First-principles data

Task: estimate the DFT (r2SCAN) result for Ti3Rh2IrGa3 (P-62m).
Answer: partial DOS of Ti 3d states at EF per eV and Ti atom 0.51, partial DOS of Rh 4d states at EF per eV and Rh atom 0.15, partial DOS of Ir 5d states at EF per eV and Ir atom 0.10, partial DOS of Ga 4s states at EF per eV and Ga atom 0.009 and partial DOS of Ga 4p states at EF per eV and Ga atom 0.094

Task: estimate the DFT (r2SCAN) result for Zn8Mg3Ca (P3m1).
Answer: partial DOS of Ca 3d states at EF per eV and Ca atom 0.56 and partial DOS of Zn 3d states at EF per eV and Zn atom 0.007

Task: estimate the DFT (r2SCAN) result for InAu4La2Si3 (P-4m2).
Answer: partial DOS of La 5d states at EF per eV and La atom 0.52, partial DOS of La 4f states at EF per eV and La atom 0.096, partial DOS of Au 5d states at EF per eV and Au atom 0.095, partial DOS of In 5s states at EF per eV and In atom 0.063, partial DOS of In 5p states at EF per eV and In atom 0.27 and partial DOS of Si 3p states at EF per eV and Si atom 0.31

Q: What does DFT (r2SCAN) give for Nb5V (Cmmm)?
A: The partial DOS of Nb 4d states at EF per eV and Nb atom is 0.99 and the partial DOS of V 3d states at EF per eV and V atom is 1.01.

Task: estimate the DFT (r2SCAN) result for LaPt4GaAl2 (R-3m).
Answer: partial DOS of La 5d states at EF per eV and La atom 0.32, partial DOS of La 4f states at EF per eV and La atom 0.050, partial DOS of Pt 5d states at EF per eV and Pt atom 0.11, partial DOS of Ga 4s states at EF per eV and Ga atom 0.038, partial DOS of Ga 4p states at EF per eV and Ga atom 0.20 and partial DOS of Al 3p states at EF per eV and Al atom 0.22

Task: estimate the DFT (r2SCAN) result for GeNbS2 (P63/mmc).
Answer: partial DOS of Ge 4s states at EF per eV and Ge atom 0.071, partial DOS of Ge 4p states at EF per eV and Ge atom 0.29, partial DOS of Nb 4d states at EF per eV and Nb atom 0.57 and partial DOS of S 3p states at EF per eV and S atom 0.090

Q: What does DFT (r2SCAN) give for Cu4TiMg (P4/mmm)?
A: The partial DOS of Ti 3d states at EF per eV and Ti atom is 1.20 and the partial DOS of Cu 3d states at EF per eV and Cu atom is 0.081.

Q: What does DFT (r2SCAN) give for Nb2W (Fmmm)?
A: The partial DOS of Nb 4d states at EF per eV and Nb atom is 0.90 and the partial DOS of W 5d states at EF per eV and W atom is 0.63.

Q: What does DFT (r2SCAN) give for AmLi3P2 (P-3m1)?
A: The partial DOS of Am 6d states at EF per eV and Am atom is 0.20, the partial DOS of Am 5f states at EF per eV and Am atom is 1.83 and the partial DOS of P 3p states at EF per eV and P atom is 0.43.

Q: What does DFT (r2SCAN) give for Sn4Pt4La3 (Immm)?
A: The partial DOS of La 5d states at EF per eV and La atom is 0.86, the partial DOS of La 4f states at EF per eV and La atom is 0.11, the partial DOS of Pt 5d states at EF per eV and Pt atom is 0.18, the partial DOS of Sn 5s states at EF per eV and Sn atom is 0.052 and the partial DOS of Sn 5p states at EF per eV and Sn atom is 0.39.

Q: What does r2SCAN+rVV10 give for UCsSeS (R3m)?
A: The partial DOS of U 6d states at EF per eV and U atom is 0.084, the partial DOS of U 5f states at EF per eV and U atom is 0.29, the partial DOS of Se 4p states at EF per eV and Se atom is 0.027 and the partial DOS of S 3p states at EF per eV and S atom is 0.024.

Task: estimate the DFT (r2SCAN) result for Zr2CaH7 (I4mm).
Answer: partial DOS of Ca 3d states at EF per eV and Ca atom 0.039, partial DOS of Zr 4d states at EF per eV and Zr atom 0.27 and partial DOS of H 1s states at EF per eV and H atom 0.002

Q: What does DFT (r2SCAN) give for Au4Pd3Ti2 (C2/m)?
A: The partial DOS of Ti 3d states at EF per eV and Ti atom is 0.89, the partial DOS of Pd 4d states at EF per eV and Pd atom is 0.20 and the partial DOS of Au 5d states at EF per eV and Au atom is 0.072.

Task: estimate the DFT (r2SCAN) result for BiPtAs (P213).
Answer: partial DOS of Pt 5d states at EF per eV and Pt atom 0.055, partial DOS of Bi 6s states at EF per eV and Bi atom 0.012, partial DOS of Bi 6p states at EF per eV and Bi atom 0.12, partial DOS of As 4s states at EF per eV and As atom 0.016 and partial DOS of As 4p states at EF per eV and As atom 0.12

Task: estimate the DFT (r2SCAN) result for AgNa6Cl8 (Fm-3m).
Answer: partial DOS of Ag 4d states at EF per eV and Ag atom 2.17 and partial DOS of Cl 3p states at EF per eV and Cl atom 0.50

Q: What does DFT (r2SCAN) give for Rh6CrTi (P4/mmm)?
A: The partial DOS of Ti 3d states at EF per eV and Ti atom is 0.73, the partial DOS of Cr 3d states at EF per eV and Cr atom is 1.10 and the partial DOS of Rh 4d states at EF per eV and Rh atom is 0.71.

Q: What does DFT (r2SCAN) give for AgMg4La (P-62m)?
A: The partial DOS of La 5d states at EF per eV and La atom is 1.82, the partial DOS of La 4f states at EF per eV and La atom is 0.11 and the partial DOS of Ag 4d states at EF per eV and Ag atom is 0.039.

Q: What does DFT (r2SCAN) give for Ru2LaB6 (Immm)?
A: The partial DOS of La 5d states at EF per eV and La atom is 0.17, the partial DOS of La 4f states at EF per eV and La atom is 0.12, the partial DOS of Ru 4d states at EF per eV and Ru atom is 0.77 and the partial DOS of B 2p states at EF per eV and B atom is 0.16.

Task: estimate the DFT (r2SCAN) result for Zn2Cu3Sr3 (Cmcm).
Answer: partial DOS of Sr 4d states at EF per eV and Sr atom 0.66, partial DOS of Cu 3d states at EF per eV and Cu atom 0.061 and partial DOS of Zn 3d states at EF per eV and Zn atom 0.006

Q: What does DFT (r2SCAN) give for ZnPt6Ba2Si (R-3m)?
A: The partial DOS of Ba 5d states at EF per eV and Ba atom is 0.13, the partial DOS of Pt 5d states at EF per eV and Pt atom is 0.17, the partial DOS of Zn 3d states at EF per eV and Zn atom is 0.008 and the partial DOS of Si 3p states at EF per eV and Si atom is 0.21.

Q: What does DFT (r2SCAN) give for In7Pt2Y (I4/mmm)?
A: The partial DOS of Y 4d states at EF per eV and Y atom is 0.73, the partial DOS of Pt 5d states at EF per eV and Pt atom is 0.18, the partial DOS of In 5s states at EF per eV and In atom is 0.053 and the partial DOS of In 5p states at EF per eV and In atom is 0.30.

Q: What does DFT (r2SCAN) give for Zn5Pt6Ni (Immm)?
A: The partial DOS of Ni 3d states at EF per eV and Ni atom is 1.19, the partial DOS of Pt 5d states at EF per eV and Pt atom is 0.25 and the partial DOS of Zn 3d states at EF per eV and Zn atom is 0.009.

Q: What does DFT (r2SCAN) give for ZnRu6Nb5 (Cmmm)?
A: The partial DOS of Nb 4d states at EF per eV and Nb atom is 1.02, the partial DOS of Ru 4d states at EF per eV and Ru atom is 0.74 and the partial DOS of Zn 3d states at EF per eV and Zn atom is 0.006.

Q: What does DFT (r2SCAN) give for GaAuYLa (F-43m)?
A: The partial DOS of La 5d states at EF per eV and La atom is 0.60, the partial DOS of La 4f states at EF per eV and La atom is 0.094, the partial DOS of Y 4d states at EF per eV and Y atom is 0.69, the partial DOS of Au 5d states at EF per eV and Au atom is 0.082, the partial DOS of Ga 4s states at EF per eV and Ga atom is 0.023 and the partial DOS of Ga 4p states at EF per eV and Ga atom is 0.29.